compound & space group & functional & result \\
\hline
Tl$_3$La$_2$BiSe$_6$ & C2/m & r2SCAN shifted to the HSE06 gap + spin-orbit coupling & refractive index at 589 nm (at 15° from c) 4.00; refractive index at 589 nm (at 33° from a) 4.05; refractive index at 589 nm (along b) 4.06 \\
ZnTiO3 & R-3c & r2SCAN shifted to the HSE06 gap & refractive index at 589 nm (across c) 2.42; refractive index at 589 nm (along c) 2.40 \\
Sr$_2$ZnO$_2$IBr & I4mm & r2SCAN+rVV10 shifted to the HSE06 gap & refractive index at 589 nm (across c) 2.02; refractive index at 589 nm (along c) 2.05 \\
Sr$_2$YMnO$_5$ & Cmc2$_1$ & r2SCAN+U shifted to the HSE06 gap & refractive index at 589 nm (along a) 1.97; refractive index at 589 nm (along b) 2.07; refractive index at 589 nm (along c) 1.97 \\